When Sr₂CuMnO₅ (space group P4₂/mmc) is calculated with DFT (r2SCAN), the D_calc is 5.66 g/cc, the cohesive energy of the solid is 5.06 eV/atom and the density of states at the Fermi level is 0.047 per eV per atom. We ran DFT (r2SCAN) on barium tungstate (BaWO₄) (space group I4₁/amd) and found that its D_calc is 5.53 g/cc, its energy above the lowest-energy combination of other phases is 42 meV per atom and its cohesive energy of the solid is 6.39 eV/atom. In the lab, BaWO4 (tetragonal, I41/a) shows a density of 6.35 g/cm³.